hybrid DFT (HSE06) run on V_Mo–Vac_Te defect complex in free-standing monolayer 2H-MoTe2 (remark: such values missed their lab check) finished: transition level above valence band (0/-1) = 0.76 eV, transition level below conduction band (0/-1) = 0.80 eV, transition level relative to the vacuum level (0/-1) = -4.45 eV, transition level above valence band (-1/-2) = 1.41 eV, transition level below conduction band (-1/-2) = 0.16 eV, transition level relative to the vacuum level (-1/-2) = -3.81 eV
scalar-relativistic PBE0 run on an isolated pair of neutral He and S atoms, lowest electronic state found, relative to the separate atoms (remark: not checked against measurements) finished: interaction energy (0.25 Å apart) = 536.4 eV, interaction energy (0.3 Å apart) = 382.8 eV, interaction energy (0.35 Å apart) = 281.2 eV, interaction energy (0.4 Å apart) = 208.2 eV, interaction energy (0.45 Å apart) = 154.5 eV, interaction energy (0.5 Å apart) = 114.8 eV
r2SCAN+rVV10 run on W (110), bare, HfCl4 adsorbed on a full inhibitor layer of C6H6 (bound by C6H6 → C6H5* + ½ H2; 2.7 per nm²), 1.48 nm² cell (remark: not checked against measurements) finished: molecular adsorption energy (negative if bound) = -0.67 eV
ωB97M-V//ωB97X-D3(BJ) run on gaseous Ru(allyl)(CO)2, name: (allyl)dicarbonylruthenium finished: Ru 4d share of the extra electron's orbital in the relaxed anion = 78 %, Ru 5s share of the extra electron's orbital in the relaxed anion = 15 %, root-mean-square radius of the extra electron's orbital in the relaxed anion = 1.4 Å
PBE0-D3(BJ)//ωB97X-D3(BJ) run on the gas-phase dissociative ionization e⁻ + GeH2Cl → GeH2⁺ (as loosely held pieces) + Cl + 2 e⁻ (remark: not checked against measurements) finished: thermochemical threshold energy at 0 K = 11.94 eV
hybrid DFT (HSE06) run on rutile germanium oxide, complex of a N-on-O substitution and an O-site vacancy, in its lowest form at each charge (remark: the supercell may bias an open shell's anisotropy; not checked against measurements) finished: transition level above the valence band top at a hydrostatic volume change of -1.5% (+2/+1) = 1.241 eV, transition level above the valence band top at a hydrostatic volume change of +1.5% (+2/+1) = 1.290 eV, transition level above the valence band top at -2% biaxial strain in the (001) plane (+2/+1) = 1.280 eV, transition level above the valence band top at +2% biaxial strain in the (001) plane (+2/+1) = 1.265 eV, transition level above the valence band top at -1% strain under uniaxial stress along [100] in the most favourable orientation (+2/+1) = 1.273 eV, transition level above the valence band top at +1% strain under uniaxial stress along [100] in the most favourable orientation (+2/+1) = 1.270 eV
DFT (PBEsol) run on F at the asymmetric 52.2° grain boundary (3 -4 0)/(2 -11 10) (Σ75) in bcc Mo, lowest arrangement found, 5.37 solute atoms per nm² (remark: not checked against measurements; the solute changed the boundary's structure; a lower structure may exist) finished: segregation energy from its most stable site in bulk Mo (negative if bound) (mean per solute atom) = -3.48 eV
ωB97M-V//ωB97X-D3(BJ) run on polar dissociation of an isolated TiCl2(OH) molecule to TiCl(OH)⁺ and Cl⁻ by electron impact (remark: not checked against measurements) finished: thermochemical threshold energy at 0 K = 8.48 eV